DFT results

- Ag1 Cu3 Pt1 [I4mm], neutral missing Pt atom (V_Pt), supercell size: 45 atoms: PBEsol mean density of states in a window of roughly ±0.4 eV centred on E_F 0.389 states/eV per atom
- Cu1 Ga1 Ge3 [P3₁21]: PET-OMat-S (machine-learned potential) arithmetic mean of the Voigt and Reuss shear moduli 21.65 GPa, modulus of elasticity (Hill average) 57.87 GPa, second-order elastic constant C11 87.01 GPa, second-order elastic constant C12 44.80 GPa, second-order elastic constant C13 42.88 GPa, second-order elastic constant C33 96.43 GPa